| Crystal | Symmetry | Case | Functional | Remark | Result |
|---|---|---|---|---|---|
| Hf2PtSe3Te3 | Cm, no. 8 | two-dimensional crystal, 2 layers | rVV10 | - | cleaving energy 0.4 J/m2 |
| Ta3NbW2Ru2 | Pmm2, no. 25 | - | PBEsol | doubtful: the average over energy may be far from the value at the Fermi level itself, and can even change the other way | N(E) within ~0.4 eV of EF 0.563 states/eV per atom |
| hexagonal LaH3O3 | P6_3/m, no. 176 | (0001)-oriented surface, 3.8 Å film | r2SCAN+D3(BJ)+SOC | - | IP 6.2 eV |
| akimotoite (MgSiO3) | R-3, no. 148 | gallium substitutional on silicon (Ga_Si), 1 in 8 | r2SCAN | - | a-axis lattice constant 4.773 Å; cell length c 13.59 Å; mean dopant-site bond length (CN = 6) 1.955 Å; volumetric strain based on volume per atom 1.971 % |
| Ca2RhPdN | P4/mmm | O substituting for N, 1 in 6 | vdW-DF3-opt2 | - | N(E) within ~0.4 eV of EF 0.458 states/eV per atom |
| Sc3BC3 | P4/mmm | (110) surface, 7.0 Å film | SevenNet-l3i5 (machine-learned potential) | - | surface energy σ 1.1 J/m2 |
| SnGeTe2 | Cm, no. 8 | - | PBE0-1/3+SOC | doubtful: the k-mesh, or the interpolation on it, may be too coarse | calculated maximum bandgap in the neighbourhood of the Fermi energy 1.292 eV; calculated highest occupied to lowest unoccupied eigenvalue gap 1.292 eV |
| Ge3Te4 | R-3m, no. 166 | cobalt substitutional on germanium (Co_Ge) (site 1 of 2), 1 in 12 | rVV10 | - | N(E) within ~0.4 eV of EF 0.522 states/eV per atom |
| NbFeIrAl | F-43m | (110) surface, 8.6 Å film | HISS | - | net spin moment 0.5 μB per atom |
| CuGa2PSeS | C2221 | - | TM | - | CuGa2PSe2–CuGa2PS2 mixing energy (I-4m2 endmembers as reference) -0.965 meV per atom |
| Mg3Y3IrZn2 | P-62m, no. 189 | (10-10)-oriented surface, 12.3 Å film | r2SCAN | - | N(E) within ~0.2 eV of EF 0.977 states/eV per atom |
| BaYIn2 | P4/mmm | - | PET-OMat-S (machine-learned potential) | without LO-TO splitting | highest phonon wavenumber at q = 0 (without LO–TO splitting) 114 cm-1 |